DFT results

With r2SCAN meta-GGA, we obtain for orthorhombic Au3SnSb2 (space group No. 69) a bulk modulus of 84 GPa.

Calculations on Ba3Sr2CaO6 (space group C2) with r2SCAN meta-GGA yield a hole mass (harmonic mean over directions) of 2.078 m_e and an energy of mixing from Sr5CaO6 and Ba5CaO6 in the C2/m structure of 17.14 meV/atom.

With PBEsol+D3(BJ), we obtain for the (110) surface of orthorhombic InGaAlP3 (space group No. 36) (7.7 Å slab) an electron affinity of 3.66 eV.

Calculations on Ni2AuAgSn4 (space group C2/m) with PET-OMat-S (machine-learned potential) yield a volume of 20.3 Å³ per atom.